GGA-PBEsol run on wurtzite CdO(11-20) slab, 7.3 Å film finished: ionization energy = 5.96 eV
GGA-PBE run on cotunnite-type CaH₂ (Pnma), neutral Hᵢ, 24-atom cell finished: net spin moment of the cell = 1 μB, largest spin moment on one atom = 0.071 μB
MACE-MPA-0 (machine-learned potential) run on Ru-Ni-Cu compound RuNiCu (I4mm) finished: lowest optical phonon at the zone centre (negative if imaginary) = 137.3 cm⁻¹
GGA-PBEsol run on α-Cr(111) slab, 6.5 Å film finished: density of states within about 0.2 eV of the Fermi level = 1.275 states/eV per atom
GGA-PBEsol run on titanium molybdenum nitride (TiMoN₂) (P-6m2), (11-20) surface, 8.5 Å film finished: surface energy = 2.91 J/m2
GGA-PBE run on GeSiO₄(100) slab (Cmmm), 15.3 Å film finished: mean distance to the nearest neighbour = 1.796 Å, distance between the film's outermost nuclei = 14.86 Å, shortest distance between two atoms = 1.701 Å
LDA run on 2H-WTe₂, nanosheet, 4 layers finished: ionization energy = 4.78 eV
GGA-PBEsol run on NiFeSb (R3m), Au substituting for Ni, 1 in 8 finished: substitution energy = 1.13 eV